Simulation summary

SiHOCH3_ads → SiOCH3_ads + H_ads on silicon-terminated TaSi2(10-12)
functional: harmonic transition-state theory on r2SCAN+rVV10//rev-vdW-DF2
remark: the same calculation in rev-vdW-DF2 missed its lab check on barriers; the surface itself rearranges
log10 of the forward rate constant in s⁻¹ at 200 °C: 12.7
log10 of the forward rate constant in s⁻¹ at 300 °C: 12.8
log10 of the forward rate constant in s⁻¹ at 400 °C: 12.9

gaseous Si(CH2SiMe3)Cl3, name: trichloro(trimethylsilylmethyl)silane
functional: ωB97M-V//ωB97X-D3(BJ)
energy change on structural relaxation of the cation after vertical ionization: -0.97 eV

amorphous InGaZnO4 (cooled at 270 K/ps), O atom (bonded to 2 Ga and 2 Zn; 2.61 Å from the defect) at an O vacancy (charge 0; the missing O was bonded to 1 In, 2 Ga and 1 Zn; nearest metals In at 1.2 Å, Ga at 1.7 Å, Ga at 2.3 Å, Zn at 2.6 Å and In at 3.6 Å)
functional: LAK on r2SCAN geometries
remark: such values missed their lab check; a learned potential made the glass
¹⁷O quadrupolar coupling constant C_Q: 3.15 MHz

gaseous Hf(CH2SiMe3)Cl3, name: trichloro(trimethylsilylmethyl)hafnium
functional: ωB97M-V without VV10//ωB97X-D3(BJ)
electric dipole moment: 1.90 D